Computed values

Formula	System	Method	Remark	¹⁷O quadrupole coupling constant (C_Q) [MHz]
low-density amorphous structure of InGaZnO4 at 5.24 grams per cubic centimetre	O atom (bonded to 1 Ga and 2 Zn at 1.82 to 1.99 Å), defect-free, quenched sample 5	r2SCAN with semicore states	such values missed their lab check; a learned potential made the glass	4.59